Computed values

Formula & Space group & System & Theory & E(ε) − E(0) [meV per atom] & Average in-plane stress (tensile positive) [GPa] \\
\hline
CdMnSe$_{2}$ & R-3m & +1.2% biaxial strain in the (0001) plane & MACE-MPA-0 (machine-learned potential) & 1.924 & 1.154 \\